1. monoclinic CrPd6Au3 (P2_1/m): r²SCAN number of 3d electrons per chromium atom in filled states 4.8, centre of gravity of the occupied Cr 3d states with respect to the Fermi energy -1.74 eV, number of 4d electrons per palladium atom in filled states 9.4, centre of gravity of the occupied Pd 4d states with respect to the Fermi energy -2.30 eV, number of 5d electrons per gold atom in filled states 9.7, centre of gravity of the occupied Au 5d states with respect to the Fermi energy -4.01 eV
2. triclinic Na6Mo10O33 (P-1): r²SCAN shifted to the HSE06 gap E_onset (direct absorption, α = 1/μm) 4.51 eV, computed E_onset − E_g 0.12 eV, E_onset (direct absorption, α = 10/μm) 4.81 eV, α_dir(589 nm) 0.00 per μm, ideal solar conversion efficiency of a 0.5 micron thick PV cell without phonon-assisted absorption 0.0 %